optB86b-vdW gives PdSeO3 (palladium selenite) (space group P21/m) a density of 5.14 g/cm^3 and a signed distance to the hull of all other phases (positive above) of 4 meV per atom.